Computed values

clean TiN (100) facet, MoO2Cl2 adsorbed on a full inhibitor layer of ethanethiol (bound by EtSH → C2H5S* + ½ H2; 5.0 per nm²), less one molecule per cell,, 1.78 nm² cell
functional: transition-state theory on rev-vdW-DF2//r²SCAN+rVV10
remark: not checked against measurements; its electronic state is in doubt; the inhibitors move aside, over an unknown barrier; with estimated vibrations
Arrhenius activation energy of molecular desorption (400 °C): 2.37 eV
log10 of the rate constant of molecular desorption in s⁻¹ (250 °C): -3.8
log10 of the rate constant of molecular desorption in s⁻¹ (400 °C): 1.3
log10 of the rate constant of molecular desorption in s⁻¹ (550 °C): 4.6

gas-phase reaction Ni(Me-amd)2 → NiH(Me-amd) + CH3NC(CH3)NCH2, Me-amd: N,N'-dimethylacetamidinate
functional: ωB97M-V
remark: a bond opens before this saddle, over an unknown barrier
magnitude of the transition state's imaginary frequency: 254 cm-1
C-H distance in the transition state (breaking bond): 2.036 Å
Ni-N distance in the transition state (breaking bond): 3.061 Å
Ni-H distance in the transition state (forming bond): 1.483 Å

isolated neutral O–Cl atom pair, lowest electronic state found, head-on collision, by centre-of-mass energy
functional: scalar-relativistic MP2
remark: not checked against measurements
distance of closest approach (at 1 eV): 1.222 Å
distance of closest approach (at 3 eV): 1.172 Å
distance of closest approach (at 10 eV): 1.066 Å
distance of closest approach (at 30 eV): 0.925 Å
distance of closest approach (at 100 eV): 0.739 Å
distance of closest approach (at 300 eV): 0.543 Å

H/Si(100)-(2×1) (1 ML, one H per dimer atom), C atom (in C4H9O; bonded to 2 H, O and C) of reacted butanal (turned into C4H9O (with H from the slab, on Si)), coverage 0.85 per nm²
functional: r²SCAN+rVV10
remark: other products may be lower
bond length C-H: 1.10 Å
bond length C-O: 1.43 Å
bond length C-C: 1.51 Å
height above the adsorbate-free surface's top heavy atom: 1.9 Å

SiFI2 adsorbed on δ-Ni2Si(100) (b < a < c setting) with Ni termination
functional: optB88-vdW//rev-vdW-DF2
remark: the same calculation in rev-vdW-DF2 missed its lab check; some starts fell apart, so it may be short-lived
formation energy (against HF(g), SiH4(g), HI(g) and H2(g)): -5.06 eV

pentatitanium trisilicide (Ti5Si3) (P63/mcm), Mo diffusing by the vacancy mechanism, on Ti's site, paired with a vacancy of Ti
functional: RPBE on r²SCAN geometries
remark: the same calculation in r2SCAN missed its lab check; a lower path may be missing
activation energy of diffusion at a fixed vacancy concentration: 2.86 eV

substitutional W on an In site with added H near the amorphous HfO2/amorphous In3GaZn2O8 interface, 6.6 Å into the amorphous In3GaZn2O8 from interface 1
functional: HSE06
remark: one site in one model; not checked against measurements
passivation reaction energy (negative if exothermic) exchanging atoms with H2 molecules (Fermi level at mid-gap of amorphous In3GaZn2O8): -1.52 eV

H_i in a-In-Ga-Zn-O (In:Ga:Zn = 1:3:2), 168-atom sample no. 6
functional: HSE06 + transition-state theory with r²SCAN prefactors
remark: a learned potential made the glass; the activation energy is too high, to judge by measurements
activation energy of the defect's diffusivity (charge +1, 100 to 400 °C): 1.17 eV
log10 of the diffusivity's Arrhenius prefactor in cm²/s (charge +1, 100 to 400 °C): -0.4

gaseous NiCl2(C2H4)
functional: r²SCAN-D4//PBE0-D3(BJ)
energy of the broken-symmetry singlet relative to the triplet: 17.1 kJ/mol

a-Al2O3 (7.2 OH/nm²), MoO2Cl2 adsorbed on a full inhibitor layer of benzenethiol (bound by PhSH + OH* → C6H5S* + H2O; 2.7 per nm²), less one molecule per cell,, 1.11 nm² cell, gas at 10 Pa
functional: transition-state theory on HSE06-D3(BJ)//r²SCAN+rVV10
remark: not checked against measurements; one patch of a glass that a learned potential made; the slab has a lower form; with estimated vibrations
log10 of the equilibrium fractional coverage by the intact molecule, ignoring reactions (400 °C): -3.6

hexagonal magnesium diboride, (11-20) top surface, current along [0001], single crystal with fully diffuse surfaces
functional: r²SCAN + a Boltzmann size-effect model
remark: not checked against measurements; its bulk resistivity comes from a calculation that missed its lab check
square-wire resistivity at 295 K (5 nm wide): 29.1 μΩ cm
square-wire resistivity at 295 K (10 nm wide): 17.7 μΩ cm
square-wire resistivity at 295 K (20 nm wide): 11.7 μΩ cm

baddeleyite-type hafnium dioxide, H in an interstitial position neighboring H in an interstitial position, net spin 1 μB at charge +1 and 0 μB at charge 0, in a metastable form at charge 0
functional: HISS + one-dimensional multiphonon theory with HSE06 coupling
remark: one charge is never the lowest (negative U); a lower electronic state was found; near or past the s-wave limit, so it only shows fast capture; such values missed their lab check badly, and real capture can be far faster
direct multiphonon capture cross-section at 300 K (electron capture at charge +1): 3.7e-13 cm²

h-boron nitride, Ge substitutional on B
functional: HSE06
remark: this method missed its lab check on levels
emission width at 300 K (hole capture at charge 0): 0.82 eV

gas-phase dissociative ionization e⁻ + TeH(OMe) → TeH⁺ + OCH3 + 2 e⁻
functional: ωB97M-V//ωB97X-D3(BJ)
remark: not checked against measurements
thermochemical threshold energy at 0 K: 10.99 eV

AlN (10-10) surface, NH2:Al = 1:1 and H:N = 1:1 in the top layer, NH2 on Al and H on N, reaction N-AlMe(OiPr)* + NH3 → N-Al(NH2)(OiPr)* + CH4 (co-reactant's ligand exchange; following N-H* + AlMe2(OiPr) → N-AlMe(OiPr)* + CH4; the grafted Al is bonded to one N and one NH2 of the surface), 0.93 nm² cell
functional: transition-state theory on r²SCAN+rVV10
remark: this method missed its lab check on barriers; a lower path may exist
log10 of the rate of crossing the barrier in s⁻¹ (from the gas at 1 Torr, per free site, 100 °C): -19.3
log10 of the rate of crossing the barrier in s⁻¹ (from the gas at 1 Torr, per free site, 200 °C): -14.5
log10 of the rate of crossing the barrier in s⁻¹ (from the gas at 1 Torr, per free site, 300 °C): -11.3
log10 of the rate of crossing the barrier in s⁻¹ (from the gas at 1 Torr, per free site, 400 °C): -9.1
log10 of the rate constant of crossing the barrier in s⁻¹ (from the adsorbed state, 100 °C): -14.3
log10 of the rate constant of crossing the barrier in s⁻¹ (from the adsorbed state, 200 °C): -8.5

the reaction Mo(CH2CHCH2)Cp(CO)2* → Mo(cyclo[CCHCHCHCH])(CH2CHCH2)(CO)2* + H* on Mo(110) precovered with 1.1 (Cp) per nm², 1.75 nm² cell
functional: optB88-vdW//rev-vdW-DF2
remark: the same calculation in rev-vdW-DF2 missed its lab check on clean surfaces' barriers; it may split as it lands
activation barrier from the adsorbed reactant: 0.93 eV